Calculated properties

r2SCAN meta-GGA run on orthorhombic Al4RhLa (Cmcm) finished: product of resistivity and electron mean free path along the least favourable axis = 43.8 ×10⁻¹⁶ Ω m²
r2SCAN meta-GGA run on LaYCo10 (Pmmm) finished: product of resistivity and electron mean free path along the least favourable axis = 28.7 ×10⁻¹⁶ Ω m², degree of transport spin polarisation = 58 %
r2SCAN meta-GGA run on BaLaMg2Ru (P4/mmm) finished: product of resistivity and electron mean free path along the least favourable axis = 19.3 ×10⁻¹⁶ Ω m²
r2SCAN meta-GGA run on monoclinic Zn2Ag12Ca5 (C2/m) finished: product of resistivity and electron mean free path along the least favourable axis = 27.6 ×10⁻¹⁶ Ω m²